First-principles data

| Compound | Functional | Density [g/cm³] | Mean distance to the nearest neighbour [Å] | Lattice constant a [Å] | Mean distance from the V site to its 6 nearest neighbours [Å] | experiment |
|---|---|---|---|---|---|---|
| rock-salt VC | PBEsol | 5.992 | 2.059 | 4.117 | 2.059 | density 5.77 g/cm³ (specific gravity), a = 4.173 Å (B1) |